First-principles data

alpha-Al2O3 (R-3c), Ca on Al's site next to Si on Al's site, in its lowest form at each charge
functional: DD-r²SCAN
remark: not checked against measurements
relaxation volume (charge -2, Fermi level at the valence band top): 21.7 Å³
relaxation volume (charge -2, Fermi level at the conduction band bottom): 5.6 Å³
slope of the formation energy with tensile biaxial strain in the (001) plane (charge -2, Fermi level at the valence band top): -898 meV/%
slope of the formation energy with tensile strain under uniaxial stress along [100] (charge -2, Fermi level at the valence band top, minimum over orientations): -346 meV/%
slope of the formation energy with tensile strain under uniaxial stress along [100] (charge -2, Fermi level at the valence band top, maximum over orientations): -297 meV/%

gallium nitride, complex of substitutional manganese on the gallium site and the hydrogen interstitial (Mn(Ga)–H(i)), charge-state-specific ground-state geometry
functional: DD-r²SCAN
remark: not checked against measurements
relaxation volume (charge 0): 9.2 Å³
slope of the formation energy with tensile biaxial strain in the (001) plane (charge 0): -181 meV/%
slope of the formation energy with tensile strain under uniaxial stress along [100] (charge 0): -61 meV/%